Computed values

r2SCAN+rVV10 gives C₁₆H₉BCl₄F₂N₂O (P-1) a NN C–H separation of 1.08 Å, a NN C–N separation of 1.34 Å, a NN C–O separation of 1.34 Å, a NN B–F separation of 1.38 Å, a smallest carbon–carbon separation d_min of 1.38 Å and a NN C–Cl separation of 1.68 Å.

r2SCAN predicts that Ba₃Sc₂(PO₄)₄ (P2₁/c) has a NN P–O separation of 1.53 Å, a NN Sc–O separation of 2.07 Å and a NN Ba–O separation of 2.61 Å.